[HSE06 on r²SCAN geometries] amorphous indium gallium zinc oxide with an atomic ratio of In:Ga:Zn = 3:1:1, 14 Ga atoms, quenched structure 8, no defects (remark: such values missed their lab check; a learned potential made the glass): mean size of the quadrupole coupling C_Q of ⁷¹Ga (over all) = 16.0 MHz, mean size of the quadrupole coupling C_Q of ⁷¹Ga (over the 8 bonded to 4 O) = 14.9 MHz, mean size of the quadrupole coupling C_Q of ⁷¹Ga (over the 5 bonded to 5 O) = 17.4 MHz